Calculated properties

The reaction O-H* + Ru(EtCp)2 → O-Ru(EtCp)* + EtCpH (Ru(EtCp)2 = bis(ethylcyclopentadienyl)ruthenium) at a full inhibitor layer of (dimethylamino)trimethylsilane (bound by SiMe3(NMe2) + H* → SiC3H9* + C2H7N; 3.0 per nm²), less one molecule per cell, on hydroxylated m-ZrO2(-111) slab carrying 4.5 bridging OH per nm² (in-plane cell area 1.33 nm², pressure of the gas 10 Pa) was studied in transition-state theory on r2SCAN+rVV10 (remark: not checked against measurements; with estimated vibrations), where its log10 of the net rate per site in s⁻¹, ignoring competing reactions (150 °C) equals -27.5, its log10 of the net rate per site in s⁻¹, ignoring competing reactions (250 °C) equals -22.6 and its log10 of the net rate per site in s⁻¹, ignoring competing reactions (350 °C) equals -19.3. Within transition-state theory on rev-vdW-DF2//r2SCAN+rVV10, the reaction Hf(OtBu)4 → C16H35HfO4* + H* (by C-H scission; Hf(OtBu)4 = tetrakis(tert-butoxo)hafnium) at a full inhibitor layer of butanethiol (bound by BuSH → C4H9* + S* + ½ H2; 2.7 per nm²), less one molecule per cell, on bare W(110) (1.48 nm² cell, gas at 10 Pa) (remark: not checked against measurements; assumes that the H is carried off; with estimated vibrations) is found to have a log10 of the net rate per site in s⁻¹, ignoring competing reactions (150 °C) of -2.6, a log10 of the net rate per site in s⁻¹, ignoring competing reactions (250 °C) of -3.5 and a log10 of the net rate per site in s⁻¹, ignoring competing reactions (350 °C) of -4.1. Within transition-state theory on r2SCAN+rVV10, the reaction OH* + BuSH → SBu* + H2O (BuSH = butanethiol) on amorphous Ta2O5 surface bearing 4.7 OH groups per nm² (in-plane cell area 1.27 nm², pressure of the gas 10 Pa) (remark: this method missed its lab check on sticking probabilities; a lower path may exist; one patch of a glass that a learned potential made; the slab has a lower form) is found to have a log10 of the net rate per site in s⁻¹, ignoring competing reactions (150 °C) of -0.2, a log10 of the net rate per site in s⁻¹, ignoring competing reactions (250 °C) of -0.3, a log10 of the net rate per site in s⁻¹, ignoring competing reactions (350 °C) of -0.5 and a log10 of the net rate per site in s⁻¹, ignoring competing reactions (450 °C) of -0.7. Within transition-state theory on r2SCAN+rVV10, the reaction CH3S* + H2O → MeSH + OH* at a full inhibitor layer of methanethiol (bound by MeSH → CH3S* + ½ H2; 6.1 per nm²) on bare Cu(111) slab (in-plane cell area 1.48 nm², pressure of the gas 10 Pa) (remark: this method missed its lab check on layers' densities and losses; a higher saddle may lie on the way; a lower path may exist) is found to have a log10 of the net rate per site in s⁻¹, ignoring competing reactions (150 °C) of -6.4, a log10 of the net rate per site in s⁻¹, ignoring competing reactions (250 °C) of -5.0, a log10 of the net rate per site in s⁻¹, ignoring competing reactions (350 °C) of -4.1 and a log10 of the net rate per site in s⁻¹, ignoring competing reactions (450 °C) of -3.5. The reaction O-H* + HfCl4 → O-HfCl3* + HCl at a full inhibitor layer of trimethoxy(propyl)silane (bound by Si(nPr)(OMe)3 + H* → SiC5H13O2* + CH4O; 1.8 per nm²), less one molecule per cell, on O-covered TiN(111) (1 ML O in the sites the next N layer would occupy), 1/3 of the O carrying H (in-plane cell area 1.62 nm², pressure of the gas 10 Pa) was studied in transition-state theory on rev-vdW-DF2//r2SCAN+rVV10 (remark: not checked against measurements; with estimated vibrations), where its log10 of the net rate per site in s⁻¹, ignoring competing reactions (150 °C) equals 4.1, its log10 of the net rate per site in s⁻¹, ignoring competing reactions (250 °C) equals 4.1 and its log10 of the net rate per site in s⁻¹, ignoring competing reactions (350 °C) equals 4.0. Within transition-state theory on optB88-vdW//r2SCAN+rVV10, the reaction Ru(tmm)(CO)3 → Ru(tmm)(CO)2* + CO* (Ru(tmm)(CO)3 = tricarbonyl(trimethylenemethane)ruthenium) at a full inhibitor layer of aniline (bound by aniline → C6H6N* + ½ H2; 2.6 per nm²), less one molecule per cell, on bare Mo(110) slab (in-plane cell area 1.54 nm², pressure of the gas 10 Pa) (remark: not checked against measurements; from a constrained structure, not a true saddle; the product can fall back, so it assumes a further step that takes 1 s; with estimated vibrations) is found to have a log10 of the net rate per site in s⁻¹, ignoring competing reactions (150 °C) of -14.3, a log10 of the net rate per site in s⁻¹, ignoring competing reactions (250 °C) of -11.5 and a log10 of the net rate per site in s⁻¹, ignoring competing reactions (350 °C) of -9.6. Within transition-state theory on optB88-vdW//r2SCAN+rVV10, the reaction BuNH2 → C4H10N* + H* (by N-H scission, opening one of the surface's Si-O bonds; BuNH2 = butylamine) on methylated amorphous SiO2 with 2.8 × 10¹⁴ Si-CH3/cm² and 1.4 × 10¹⁴ OH/cm² (SiOCH model) (in-plane cell area 1.45 nm², pressure of the gas 10 Pa) (remark: r2SCAN+rVV10 missed its lab check on sticking probabilities; a lower path may exist; one patch of a glass that a learned potential made; the product can fall back, so it assumes a further step that takes 1 s; the slab may have a lower form; with estimated vibrations) is found to have a log10 of the net rate per site in s⁻¹, ignoring competing reactions (150 °C) of -7.4, a log10 of the net rate per site in s⁻¹, ignoring competing reactions (250 °C) of -8.4, a log10 of the net rate per site in s⁻¹, ignoring competing reactions (350 °C) of -9.3 and a log10 of the net rate per site in s⁻¹, ignoring competing reactions (450 °C) of -10.0. The reaction O-H* + MoO2Br2 → O-MoO2Br* + HBr on amorphous TiO2 surface bearing 4.1 OH groups per nm² (in-plane cell area 1.46 nm², pressure of the gas 10 Pa) was studied in transition-state theory on r2SCAN+rVV10 (remark: this method missed its lab check on sticking probabilities; a higher saddle may lie on the way; a lower path may exist; one patch of a glass that a learned potential made), where its log10 of the net rate per site in s⁻¹, ignoring competing reactions (150 °C) equals 4.2, its log10 of the net rate per site in s⁻¹, ignoring competing reactions (250 °C) equals 4.1, its log10 of the net rate per site in s⁻¹, ignoring competing reactions (350 °C) equals 4.1 and its log10 of the net rate per site in s⁻¹, ignoring competing reactions (450 °C) equals 4.0.